First-principles data

Task: estimate the LAK on r²SCAN geometries result for an In atom (bonded to 5 O; to 6 O without the defect; 2.05 Å from the defect) at an O vacancy (charge 0; the missing O was bonded to 2 In and 2 Zn; nearest metals In at 1.7 Å, In at 2.0 Å, Zn at 2.1 Å, Zn at 2.5 Å and In at 3.6 Å) in a-InZnO (In:Zn = 1:1) (remark: such values missed their lab check, which had only other elements; a learned potential made the glass).
Answer: QCC C_Q for In-115 151 MHz

Q: What does HSE06 on r²SCAN geometries give for an In atom (bonded to 6 O; 2.36 Å from the defect) at interstitial H (charge -1; as a hydroxyl; nearest metals In at 2.3 Å, In at 2.4 Å, In at 2.7 Å, In at 2.9 Å and In at 2.9 Å) in amorphous In-Ga oxide (In:Ga = 3:1) (remark: such values missed their lab check, which had only other elements; a learned potential made the glass; metals trap two of the electrons, and in HSE06 such forms are almost never as stable as charge +1; the sign means little, as η is near 1)?
A: The QCC C_Q for In-115 is 146 MHz.

Task: estimate the r²SCAN with semicore states result for an In atom (bonded to 5 O at 2.05 to 2.39 Å) in a-InZnO (In:Zn = 1:2) (pristine, quenched model 6) (remark: such values missed their lab check, which had only other elements; a learned potential made the glass).
Answer: QCC C_Q for In-115 283 MHz

Q: What does r²SCAN with semicore states give for an In atom (bonded to 6 O at 2.05 to 2.40 Å) in amorphous indium gallium zinc oxide with an atomic ratio of In:Ga:Zn = 5:1:6 (pristine, quenched model 6) (remark: such values missed their lab check, which had only other elements; a learned potential made the glass)?
A: The QCC C_Q for In-115 is -333 MHz.

Q: What does HSE06 on r²SCAN geometries give for an In atom (bonded to 5 O; 2.82 Å from the defect) at an O vacancy (charge +2; the missing O was bonded to 4 In; nearest metals In at 2.3 Å, In at 2.4 Å, In at 2.5 Å, In at 2.8 Å and In at 3.0 Å) in a-InGaO (In:Ga = 2:1) (remark: such values missed their lab check, which had only other elements; a learned potential made the glass)?
A: The QCC C_Q for In-115 is 332 MHz.

Q: What does LAK on r²SCAN geometries give for an In atom (bonded to 6 O; 3.50 Å from the defect) at an O vacancy with one H 2.2 Å away (charge -1; as H on metal; the missing O was bonded to 4 In; the metals nearest to the vacant site are In at 1.8 Å, In at 2.0 Å, In at 2.4 Å, In at 2.6 Å and In at 3.7 Å) in amorphous In-Ga-Zn oxide (In:Ga:Zn = 3:1:1) (remark: such values missed their lab check, which had only other elements; a learned potential made the glass; it may ionize in a larger cell; metals trap two of the electrons, and in HSE06 such forms are almost never as stable as charge +1)?
A: The QCC C_Q for In-115 is 303 MHz.

Q: What does r2SCAN give for an In atom (bonded to 5 O; to 6 O without the defect; 2.50 Å from the defect) at an O vacancy holding one H (charge +1; as H on metal; the missing O was bonded to 2 In and 2 Zn; nearest metals Zn at 1.8 Å, In at 2.0 Å, In at 2.5 Å, Zn at 2.7 Å and In at 3.5 Å) in amorphous indium gallium zinc oxide with an atomic ratio of In:Ga:Zn = 2:1:3 (remark: such values missed their lab check, which had only other elements; a learned potential made the glass)?
A: The QCC C_Q for In-115 is -204 MHz and the quadrupolar asymmetry parameter η$_{Q}$ is 0.88.

Task: estimate the HSE06 on r²SCAN geometries result for an In atom (bonded to 6 O; 2.60 Å from the defect) at an O vacancy (charge +2; the missing O was bonded to 4 In; nearest metals In at 2.2 Å, In at 2.4 Å, In at 2.6 Å, Ga at 2.7 Å and In at 2.8 Å) in amorphous In-Ga-Zn oxide (In:Ga:Zn = 2:3:1) (remark: such values missed their lab check, which had only other elements; a learned potential made the glass).
Answer: QCC C_Q for In-115 144 MHz

Q: What does HSE06 on r²SCAN geometries give for an In atom (bonded to 5 O; 2.92 Å from the defect) at interstitial H (charge -1; as a hydroxyl; nearest metals Zn at 2.4 Å, Zn at 2.5 Å, In at 2.7 Å, In at 2.9 Å and In at 3.0 Å) in amorphous In-Ga-Zn oxide (In:Ga:Zn = 2:1:2) (remark: such values missed their lab check, which had only other elements; a learned potential made the glass; it may ionize in a larger cell; metals trap two of the electrons, and in HSE06 such forms are almost never as stable as charge +1; includes a lasting rearrangement of the glass)?
A: The QCC C_Q for In-115 is 298 MHz.

Q: What does LAK on r²SCAN geometries give for an In atom (bonded to 6 O; 3.68 Å from the defect) at an O vacancy holding one H (charge +1; as H on metal; the missing O was bonded to 1 In and 2 Zn; nearest metals Zn at 1.8 Å, Zn at 1.9 Å, In at 2.0 Å, In at 3.2 Å and In at 3.7 Å) in a-InZnO (In:Zn = 5:1) (remark: such values missed their lab check, which had only other elements; a learned potential made the glass)?
A: The QCC C_Q for In-115 is -228 MHz.

Task: estimate the r2SCAN result for an In atom (bonded to 5 O; 3.31 Å from the defect) at an O vacancy (charge +2; the missing O was bonded to 3 Ga; nearest metals Ga at 1.6 Å, Ga at 2.4 Å, Ga at 3.1 Å, In at 3.3 Å and Ga at 3.6 Å) in amorphous In-Ga oxide (In:Ga = 1:5) (remark: such values missed their lab check, which had only other elements; a learned potential made the glass; includes a lasting rearrangement of the glass).
Answer: QCC C_Q for In-115 -182 MHz and quadrupolar asymmetry parameter η$_{Q}$ 0.43

Task: estimate the LAK on r²SCAN geometries result for an In atom (bonded to 6 O; 3.89 Å from the defect) at an O vacancy (charge 0; the missing O was bonded to 2 In and 1 Ga; nearest metals In at 1.6 Å, Ga at 1.8 Å, In at 2.7 Å, Ga at 3.0 Å and Ga at 3.3 Å) in amorphous In-Ga oxide (In:Ga = 1:2) (remark: such values missed their lab check, which had only other elements; a learned potential made the glass).
Answer: QCC C_Q for In-115 -185 MHz